| Crystal | Space group | Case | Functional | Calculated band gap Eg [eV] |
|---|---|---|---|---|
| Cs₄AuCuAs₂ | C2/m | +1.5% [100] uniaxial strain | HSE06 | 1.60 |